At the r2SCAN meta-GGA level, monoclinic β-Ga2O3 (C2/m) with 8.33% of the Ga atoms replaced by Sc (3.2×10²¹ cm⁻³) (periodically repeated neutral dopants, site with 6 O neighbors, r2SCAN lattice constants of the pristine host, no SOC) (remark: not checked against measurements) shows an electron–dopant coupling strength (RMS matrix element × cell volume, Δk = 0.87 Å⁻¹, 1.74 eV from the CB edge) of 24 eV Å³.

According to r2SCAN meta-GGA, N-doped 3C-SiC (F-43m) with 3.7% of the C sites substituted (1.8×10²¹ cm⁻³) (non-SOC calculation, ordered array of neutral impurities, host at its undoped r2SCAN lattice constants) (remark: not checked against measurements) has an electron–dopant coupling strength (RMS matrix element × cell volume, Δk = 0.96 Å⁻¹, 0.89 eV from the CB edge) of 28 eV Å³.